* adsorbed Si3H8 on the silicon-terminated (10-12) surface of NbSi2 already bearing 7.8 CH3 per square nanometer, periodic surface cell of 1.53 square nanometres: optB88-vdW//rev-vdW-DF2 (remark: the same calculation in rev-vdW-DF2 missed its lab check on clean surfaces; the surface itself rearranges; it may split as it lands; an adsorbed state may be short-lived; may include a further rebuilding of the surface; it binds differently on the clean surface) change in E_ads with respect to the pristine surface (positive = less strongly bound) 0.55 eV
* reaction Pt(CH3)3(Cp)* → Pt(CH2)(CH3)2(Cp)* + H* on Si-terminated PtSi(011) (axes b < a < c) precovered with 17.7 Pt per nm², periodic surface cell of 1.58 square nanometres: optB88-vdW//rev-vdW-DF2 (remark: the same calculation in rev-vdW-DF2 missed its lab check on clean surfaces' barriers; an adsorbed state may be short-lived; the barrier may be far too high, as the path may not begin at the reactant's lowest pose) activation energy (E_a) relative to the adsorbed reactant state 0.79 eV
* Co (space group #194), unsupported 0.79-nm-thick nanosheet with (0001) faces, made, 4 layers of atoms, upper face decorated with ordered nitrogen adatoms (9.6 nm⁻²), J ∥ [11-20], T = 300 K: PBEsol (remark: not checked against measurements; a lower magnetic state may have been missed) ballistic conductance per width G/W at -0.2 eV relative to the Fermi level 10.5 G₀/nm, ballistic conductance per width G/W at -0.1 eV relative to the Fermi level 10.8 G₀/nm, ballistic conductance per width G/W at +0.1 eV relative to the Fermi level 10.2 G₀/nm, ballistic conductance per width G/W at +0.2 eV relative to the Fermi level 9.92 G₀/nm
* amorphous In-Zn-O with In:Zn = 1:3, O atom (bonded to 3 In and 1 Zn; 3.33 Å from the defect) at an O vacancy holding two H (charge +2; as one H on metal and a hydroxyl; the missing O was bonded to 4 Zn; nearest metals Zn at 1.9 Å, Zn at 1.9 Å, Zn at 2.1 Å, Zn at 3.2 Å and Zn at 3.4 Å): HSE06 on r²SCAN geometries (remark: such values missed their lab check; a learned potential made the glass; the sign means little, as η is near 1) ¹⁷O QCC (C_Q) 2.07 MHz
* SiC (space group P63mc), Si on C's site at the C core of the basal 90° Shockley partial, 4H polytype, Burgers vector 1/3⟨1-100⟩, line along ⟨11-20⟩, glide plane (0001), core structure: glide set, with the double-period reconstruction, one defect per 12.3 Å of line: r2SCAN (remark: this method missed its lab check in Si) defect–dislocation interaction energy, attraction counted as positive, Fermi energy 0.48 eV above the valence band edge 3.10 eV, defect–dislocation interaction energy, attraction counted as positive, Fermi energy 2.4 eV above the valence band edge 3.06 eV
* gas-phase protolysis Ru(CH3)Cp(CO)2 + CH3CH2OH → Ru(CH3CH2O)Cp(CO)2 + CH4: PW6B95-D3(BJ)//ωB97X-D3(BJ) (remark: the same calculation in ωB97M-V missed its lab check on transition metals' reaction enthalpies) 298 K reaction enthalpy -0.1 kJ/mol
* amorphous In-Zn-O with In:Zn = 1:2, Zn atom (bonded to 4 O; 3.99 Å from the defect) at an O vacancy holding two H (charge +2; as one H on metal and a hydroxyl; the missing O was bonded to 1 In and 3 Zn; nearest metals Zn at 1.7 Å, In at 1.9 Å, Zn at 2.2 Å, Zn at 2.7 Å and In at 3.3 Å): r2SCAN (remark: such values missed their lab check; a learned potential made the glass) ⁶⁷Zn quadrupole coupling constant (C_Q) 20.8 MHz, electric field gradient asymmetry parameter 0.70
* the aqueous cleavage of the Ti-N bond of Ti(OH)3-NHTi(OH)3 (a cluster model of the oxidised surface of a nitride of Ti) by H2O2 (keeping its O-O bond), 3 further explicit waters, etchant at 1 mol/L, a path on which the metal first binds the new group: r²SCAN-D4/SMD//B3LYP-D4 (remark: this method missed its lab check; the change with temperature is unreliable; the metal has fewer neighbors than in many solids, so may react far more easily than its film; the metal may hold too few waters; ωB97M-V's barriers on metals are below measured ones; forms with a further bridge, which can be much lower, were left out) log₁₀(k_TST/s⁻¹) per bond (80 °C, [etchant] = 1 M) 8.7
* gaseous Ga(acac)2, name: bis(acetylacetonato)gallium: binary-encounter-Bethe (BEB) theory on G0W0 levels//ωB97X-D3(BJ) (remark: not checked against measurements) electron energy E_max at peak ionization cross section 80 eV
* N on Ge's site with added H near the interface of pseudomorphic Si0.5Ge0.5 on Si(001), 3.1 Å from interface 1 on the Si0.5Ge0.5 side: HISS (remark: one site in one model; one charge is only metastable; the passivant doesn't stay bonded at the defect; the same calculation in HSE06 missed its lab check) thermodynamic charge-state transition energy (-1/-2) from the valence band top of Si0.5Ge0.5 1.50 eV
* SiH3N(CH3)2* splitting into N(CH3)2* and SiH3* on the (112) facet of tetragonal MoSi2, Si-terminated, with 19.4 Mo per nm² preadsorbed, periodic surface cell of 1.24 square nanometres: harmonic transition-state theory on RPBE//rev-vdW-DF2 (remark: the surface itself rearranges; the layer rearranges into a lower form than its reference; an adsorbed state may be short-lived; it may split as it lands; the barrier may be too high, as the path starts above the reactants' lowest state; the layer rearranges into a higher form than its reference, and a lower one may exist; may be too fast, as any rise to the separated fragments isn't counted) decadic logarithm of the forward rate coefficient in s⁻¹ at 200 °C -3.2, decadic logarithm of the forward rate coefficient in s⁻¹ at 300 °C -0.4, decadic logarithm of the forward rate coefficient in s⁻¹ at 400 °C 1.6
* cation–anion codoped Pca2₁ ZrO2 (Sc on 6.25% of cation sites, Cl on 3.12% of anion sites), fully relaxed, one Zr30Sc2O62Cl2 SQS, uniform shift-across (SA) switching path through Pbcm, O passing through the cation planes: r²SCAN+rVV10 V/N_cation at the transition state 33.71 Å³, theoretical bandgap energy (at the transition state) 4.32 eV
* Br-adsorbed Pd(111) (θ = 11.4 Br/nm², initially adsorbate-free surface), in-plane supercell area: 0.79 nm2: r²SCAN+rVV10 (remark: a rebuilt layer, which a real surface needn't reach; its electronic state is in doubt; r2SCAN+rVV10's magnetism here may be an artefact) pre-modification mean Bader charge, lifted surface Pd bonded to 4 added Br -0.04 e, Bader charge after modification (mean), lifted surface Pd bonded to 4 added Br 0.47 e, mean interatomic distance r(Pd–Pd) in the intact back bonds before the surface is modified, for a lifted surface Pd that goes on to bind 4 added Br 2.751 Å, average length of the intact Pd–Pd back bonds after surface modification, for a lifted surface Pd bonded to 4 added Br 3.090 Å
* m-HfO2(-111) + 0.8 HF nm⁻² (added to the bare surface), recoil ejection of HfF from the surface, whole-group outward normal kick of HfF (shared ligands counted), surface bonds 6 Hf-O + 1 F-Hf, Hf depth 1.71 Å below the highest atom, 1.31 nm² cell at 0 K: r2SCAN mean partial charge from Bader analysis on the oxygen attached to it before momentum transfer -1.30 e
* TS for the homogeneous vapor-phase exchange of ligands that converts HfCl4 and In(CH3)3 into Hf(CH3)Cl3 and In(CH3)2Cl, reaction step 2 of 2 on the singlet potential energy surface: ωB97X-D3(BJ) hafnium–chlorine distance for the bond that the reaction cleaves 2.66 Å, hafnium-chlorine bond order from Mayer analysis for the bond that the reaction breaks 0.46, indium–carbon distance for the bond that the reaction cleaves 3.26 Å, indium-carbon bond order from Mayer analysis for the bond that the reaction breaks 0.08, d(Hf–C) for the bond formed by the reaction 2.22 Å, Mayer bond order for the hafnium–carbon bond established in the course of the reaction 1.03
* bare β-Ga2O3(010), C atom (in CH3; bonded to 3 H, and to Ga of the surface) of reacted AlMe3 (split into C2H6Al (on Ga and O) and CH3 (on Ga)), coverage 0.73 per nm²: PBEsol ΔSCF on r²SCAN+rVV10 geometries (remark: not checked against measurements; the surface is metastable, as it has a lower form; other products may be lower) C 1s core-level shift with respect to C bound to 3 H and Al in gaseous TMA -0.18 eV
* HfZrO4 (space group Pc), Sc on Hf's site next to a vacancy of O, on the O site with 2 Hf + 1 Zr neighbours at a mean 2.11 Å, net spin 1 μB at charge +2 and 0 μB at charge +1: DD-r²SCAN + one-dimensional multiphonon theory with HSE06 coupling (remark: the host also self-traps holes; from an extrapolated curve; such values missed their lab check badly, and real capture can be far faster) direct MPE hole capture cross section at room temperature (initial charge +1) 1.4e-16 cm²
* α-cristobalite SiO2(101) surface with 4.9 single silanol groups per nm², band of the antisymmetric C-H stretch of CH3 bonded to N (the higher in wavenumber of 2 such; 2 modes per cell) at the reacting site before the step O-Hf(C5H5)(NMe2)(OH)* + H2O → O-Hf(C5H5)(OH)2* + HNMe2 (earlier: HfCp(NMe2)3 binds at O-H and loses NMe2 as HNMe2, then H2O replaces the grafted group's NMe2 with OH, releasing HNMe2), slab model with a cell area of 1.6 nm²: r²SCAN+rVV10 (remark: such values missed their lab check in r2SCAN+rVV10) mean harmonic wavenumber weighted by IR intensity 3088 cm^-1, 0→1 transition wavenumber (Morse oscillator estimate) 2956 cm^-1, harmonic wavenumber after deuteration (H → D) 2285 cm^-1
* gaseous FeO(OH), name: hydroxooxoiron: G0W0@ωB97X-D3(BJ)//ωB97X-D3(BJ) (remark: not checked against measurements; a ground state's spin is unsure) vertical ionization energy from occupied level 13 (counted from the HOMO, degenerate levels as one) 17.5 eV, vertical ionization energy from occupied level 14 (counted from the HOMO, degenerate levels as one) 26.8 eV, vertical ionization energy from occupied level 15 (counted from the HOMO, degenerate levels as one) 28.6 eV, vertical ionization energy from occupied level 16 (counted from the HOMO, degenerate levels as one) 30.2 eV
* near-interface H interstitial at Al2SiO5 on GaN(0001), depth 1.8 Å in GaN from interface 1 between Ga-face (0001) GaN and Al2SiO5, coordinated by 1 N at q = +1, by 1 Ga at q = -1: HSE06 (remark: one site in one model; a metastable level; the H stays a proton, with its electrons on the stack's own atoms; its depth differs with its charge; this method missed its lab check; includes rebonding) optical (vertical) defect level for charge -1 → 0, referenced to the valence band edge of GaN 0.26 eV, relaxation energy after the vertical transition from charge -1 to 0 1.81 eV, mass-weighted displacement ΔQ between charge states 0 and -1 6.7 amu^½ Å
* the reaction HCOOH* → COOH* + H* on Ru(0001) precovered with 2.9 CH2CHCH2 per nm², 1.02 nm² cell: rev-vdW-DF2 (remark: this method missed its lab check on clean surfaces' barriers; any barrier to entering the layer is left out) apparent activation energy relative to the gas-phase reactant -0.49 eV
* gas-phase formation of Ti(CH3)Cl2I and HCl from Ti(CH3)Cl3 and HI by protonolysis: PBE0-D3(BJ)//ωB97X-D3(BJ) (remark: the same calculation in ωB97M-V missed its lab check on transition metals' reaction enthalpies) 298 K reaction enthalpy 11.0 kJ/mol
* amorphous In-Ga-Zn oxide (In:Ga:Zn = 5:1:6), O atom (bonded to 3 In and 1 Zn at 2.06 to 2.36 Å), defect-free, quenched sample 6: LAK on r²SCAN geometries (remark: such values missed their lab check; a learned potential made the glass) ¹⁷O QCC (C_Q) 3.47 MHz
* ZnInGaO4 (space group #160), modeled as an ordered crystal: r2SCAN on-site IFC of Ga (softest axis) 17.6 eV/Å², Ga self-force constant in the principal direction of intermediate stiffness 20.7 eV/Å², on-site force constant of Ga along the stiffest direction 20.7 eV/Å²